Simulation summary

r²SCAN+rVV10 with HSE06 band edges predicts that tetragonal ScPO4(100) on top of orthorhombic MgTe2O5(110) has a hole barrier from the film into the substrate of -2.10 eV and an electron barrier from the substrate into the film of 1.34 eV.
r²SCAN+rVV10 with HSE06 band edges predicts that hexagonal ZnO(11-20) on top of orthorhombic Bi2TeO6(010) has a hole barrier from the film into the substrate of 0.199 eV and an electron barrier from the substrate into the film of -0.245 eV.
r2SCAN gives LiHo2Pt3 (space group C2/m, #12) a mass density of 13.63 g/cc, an energy above the lowest-energy combination of other phases of -6 meV/atom and a density of states at the Fermi level of 0.32 per eV per atom.
r²SCAN+rVV10 with HSE06 band edges gives cubic MgO(100) on top of rhombohedral Ca2AsI(10-14) a hole barrier from the film into the substrate of -3.00 eV and an electron barrier from the substrate into the film of 1.59 eV.
r2SCAN predicts that Fe4Co3B2 (space group P4/mmm) has an in-plane strain for the best simple symmetry-conserving match to (001)-oriented GaAs of 2.1 %.
HSE06 + SOC predicts that In0.875Ga0.125As/In0.0625Al0.3125Ga0.625As0.125Sb0.875 on InP(001) has an electron barrier from the first layer into the second layer of 1.11 eV, a hole barrier from the first layer into the second layer of -0.543 eV, a theoretical energy gap of the first layer of 0.369 eV and a theoretical energy gap of the second layer of 0.933 eV.
DD-r²SCANH with spin-orbit coupling gives YBiHf2O8 (space group P1, #1) a theoretical band-gap energy of 3.5 eV.
r²SCAN+rVV10 predicts that TaC(100)/1L phosphorene has an unrelaxed work of separation W_sep of 1.12 J/m^2, an interlayer spacing at the contact of 2.87 Å, a contact work function of 3.66 eV and a ΔE_vac on adding the sheet of 0.552 eV.
r²SCAN+rVV10 predicts that a film of cubic CuI(100) on orthorhombic RuP2(101) has a work of interfacial separation of 0.919 J/m^2, a minimum atom–atom distance between film and substrate of 2.29 Å and an interfacial dipole energy of -0.0163 eV.
r²SCAN+rVV10 with HSE06 band edges predicts that hexagonal BeO(11-20) on top of trigonal MgAl2C2(10-11) has a hole barrier from the film into the substrate of -4.32 eV and an electron barrier from the substrate into the film of 2.75 eV.
r²SCAN+rVV10 predicts that a film of tetragonal KrF2(112) on orthorhombic AlO2H(100) has a work of interfacial separation of 0.377 J/m^2, a minimum atom–atom distance between film and substrate of 2.29 Å and an interfacial dipole energy of -0.0531 eV.
r²SCAN+rVV10 gives P63mc GaN(10-10) on Pmn21 AgCd2GaS4(110) a work of interfacial separation of 0.874 J/m^2, a minimum atom–atom distance between film and substrate of 2.25 Å and an interfacial dipole energy of -0.644 eV.
r2SCAN predicts that L12 Cu3Al (space group Pm-3m, #221) has a cell volume per atom of 12 Å^3/atom.
r²SCAN+rVV10 predicts that Fm-3m Ca(111) on F-43m BAs(111)A, fit 2 (remark: this method failed a lab check: work of separation) has a work of interfacial separation of 2.85 J/m^2.
r²SCAN+rVV10 with HSE06 band edges predicts that hexagonal AlN(11-20) on top of tetragonal Ca3BN3(110) has a hole barrier from the film into the substrate of -1.19 eV and an electron barrier from the substrate into the film of 3.16 eV.
r²SCAN+rVV10 gives a film of cubic CaO(100) on TiO2(100) (P4_2/mnm) a work of interfacial separation of 0.387 J/m^2, a minimum atom–atom distance between film and substrate of 2.56 Å and an interfacial dipole energy of -1.04 eV.
r²SCAN+rVV10 gives a film of hexagonal WN(0001) on cubic K2Te(111) a minimum atom–atom distance between film and substrate of 2.77 Å and an interfacial dipole energy of 3.49 eV.
r²SCAN+rVV10 with HSE06 band edges predicts that cubic BaS(100) on top of tetragonal HgCdTe2(001) [zincblende (100)] has a hole barrier from the film into the substrate of -1.19 eV and an electron barrier from the substrate into the film of 1.44 eV.
r²SCAN+rVV10 gives a film of TiO2(110) (P4_2/mnm) on tetragonal NiF2(110), fit 2 a work of interfacial separation of 1.91 J/m^2, a minimum atom–atom distance between film and substrate of 1.97 Å and an interfacial dipole energy of -0.718 eV.
r²SCAN+rVV10 with HSE06 band edges predicts that P63/mmc V2AlC(10-10) on P63mc AlN(10-10) (remark: this method failed a lab check: a barrier's change between two metals on one substrate) has an n-type SBH of 2.71 eV and a p-type SBH of 2.93 eV.
HSE06 with r²SCAN's spin-orbit shift predicts that BiTeI on HfSeS has a theoretical energy gap of the bottom layer of 1.41 eV and a theoretical energy gap of the top layer of 1.17 eV.
r²SCAN+rVV10 predicts that a film of cubic Ag(100) on hexagonal NbN(10-12), fit 3 has a work of interfacial separation of 2.86 J/m^2, a minimum atom–atom distance between film and substrate of 2.91 Å and a contact potential V_c of 0.203 eV.
r²SCAN+rVV10 with HSE06 band edges predicts that P-3m1 CaMg2N2(0001) on 4H SiC(0001)A has a hole barrier from the film into the substrate of -0.782 eV and an electron barrier from the substrate into the film of -0.617 eV.
r²SCAN+rVV10 gives a film of cubic Lu2O3(110) on cubic Rb2PtCl6(110) a work of interfacial separation of 0.371 J/m^2, a minimum atom–atom distance between film and substrate of 2.82 Å and an interfacial dipole energy of -0.174 eV.